DFT results

- bare (110)-oriented molybdenum surface, S atom (bonded to 2 H, and to 2 Mo of the surface) of intact adsorbed H2S, adsorbed at a surface density of 0.89 × 10¹⁴ per cm²: PBEsol ΔSCF on r²SCAN+rVV10 geometries (remark: at best metastable, as a reacted form is lower) Fermi-referenced S 2p3/2 XPS binding energy calibrated to a single measured peak 164.18 eV
- bare Ru(0001), S atom (bonded to H and C, and to 2 Ru of the surface) of intact adsorbed MeSH, coverage 0.99 per nm²: r²SCAN ΔSCF on r²SCAN+rVV10 geometries (remark: its lab check passed, but had no case like this; at best metastable, as a reacted form is lower) Fermi-referenced S 2p3/2 XPS binding energy calibrated to a single measured peak 164.16 eV
- bare RuAl(110), S atom (bonded to 2 H, and to 2 Ru of the surface) of intact adsorbed H2S, coverage 1.00 per nm²: r²SCAN ΔSCF on r²SCAN+rVV10 geometries (remark: its lab check passed, but had no case like this; at best metastable, as a reacted form is lower) Fermi-referenced S 2p3/2 XPS binding energy calibrated to a single measured peak 164.29 eV
- dried amorphous SiO₂ substrate with exposed, strained silicon sites and 1.4 × 10¹⁴ free OH groups per cm², S atom (bonded to H and C, and to Si of the surface) of intact adsorbed PhSH, adsorbed at a surface density of 0.69 × 10¹⁴ per cm²: r²SCAN ΔSCF on r²SCAN+rVV10 geometries (remark: its lab check passed, but had no case like this; one small patch, and a learned potential made the glass; the surface is metastable, as it has a lower form) S 2p3/2 XPS peak position on a binding-energy scale zeroed at the adsorbate-free surface's vacuum level and calibrated with one measured line 170.87 eV
- OH-terminated m-ZrO₂(1̄11) (4.5 bridging OH nm⁻²), S atom (in SH; bonded to H, and to 2 Zr of the surface; accepting an H bond from O) of reacted H2S (split into SH (on Zr) and H (on O)), adsorbed at a surface density of 0.75 × 10¹⁴ per cm²: PBEsol ΔSCF on r²SCAN+rVV10 geometries (remark: its lab check passed, but had no case like this; other products may be lower) S 2p3/2 XPS peak position on a binding-energy scale zeroed at the adsorbate-free surface's vacuum level and calibrated with one measured line 166.56 eV
- bare (111)-oriented rhodium surface, S atom (in F3S; bonded to 3 F, and to Rh of the surface) of reacted SF6 (split into F3S (on Rh) and 3 × F (on Rh)), adsorbed at a surface density of 1.01 × 10¹⁴ per cm²: PBEsol ΔSCF on r²SCAN+rVV10 geometries (remark: its lab check passed, but had no case like this; other products may be lower) Fermi-referenced S 2p3/2 XPS binding energy calibrated to a single measured peak 167.35 eV
- hydroxylated wurtzite ZnO(0001), with 5.6 bridging OH per nm², S atom (in CH3O3S; bonded to 3 O and C) of the adsorbed product of the step OH* + MeSO3H → O3SMe* + H2O, coverage 0.92 per nm²: r²SCAN ΔSCF on r²SCAN+rVV10 geometries (remark: its lab check passed, but had no case like this; the slab has an unscreened polarization field; the slab's own field lowers the top's lines by roughly 0.2 eV against the substrate's; the product may have lower forms) S 2p3/2 XPS peak position on a binding-energy scale zeroed at the adsorbate-free surface's vacuum level and calibrated with one measured line 172.52 eV
- bare α-Al2O3(0001), S atom (bonded to H and C, and to Al of the surface) of intact adsorbed EtSH, coverage 0.73 per nm²: HSE06 ΔSCF on r²SCAN+rVV10 geometries (remark: its lab check passed, but had no case like this) S 2p3/2 XPS peak position on a binding-energy scale zeroed at the adsorbate-free surface's vacuum level and calibrated with one measured line 169.93 eV
- Ge(100)-(2×1):H,SH with one of each on every dimer and all SH along the same edge of the row, surface S atom (bonded to Ge, and to Si of the adsorbate; accepting an H bond from S; 0.1 Å below the adsorbate-free surface's top heavy atom) beside the adsorbed product of the step S-H* + SiMe3(NMe2) → S-SiMe3* + HNMe2, adsorbed at a surface density of 0.78 × 10¹⁴ per cm²: r²SCAN ΔSCF on r²SCAN+rVV10 geometries (remark: its lab check passed, but had no case like this; the product may have lower forms) S 2p3/2 XPS peak position on a binding-energy scale zeroed at the adsorbate-free surface's vacuum level and calibrated with one measured line 166.55 eV
- gaseous tert-butanethiol (tBuSH), S atom (bonded to H and C), isolated molecule: r²SCAN ΔSCF on r²SCAN+rVV10 geometries S 2p3/2 core ionization energy (vacuum-level reference, calibrated using one measured peak) 168.75 eV, S 2p3/2 CLS relative to S coordinated to 2 H in an isolated H₂S molecule -1.45 eV, initial-state contribution to the S 2p3/2 core-level shift relative to S bonded to 2 H in gas-phase H₂S -0.58 eV, final-state component ΔE_final of the S 2p3/2 shift from S bonded to 2 H in H₂S gas -0.87 eV
- Cl-terminated Si(100)-(2×1) (one Cl per dimer atom), S atom (in O2S; bonded to 2 O, and to Si of the surface) of reacted SO2 (inserted into a surface Si-Si bond), adsorbed at a surface density of 0.85 × 10¹⁴ per cm²: PBEsol ΔSCF on r²SCAN+rVV10 geometries (remark: its lab check passed, but had no case like this; other products may be lower; less sure, as electrons probably drifted into a level that the hole pulls down) S 2p3/2 XPS peak position on a binding-energy scale zeroed at the adsorbate-free surface's vacuum level and calibrated with one measured line 170.72 eV
- bare (110)-oriented tungsten surface, S atom (in C6H13S; bonded to C, and to 3 W of the surface) of reacted HexSH (split into C6H13S (on W) and H (on W)), adsorbed at a surface density of 0.88 × 10¹⁴ per cm²: RPBE ΔSCF on r²SCAN+rVV10 geometries (remark: its lab check passed, but had no case like this; other products may be lower) Fermi-referenced S 2p3/2 XPS binding energy calibrated to a single measured peak 162.95 eV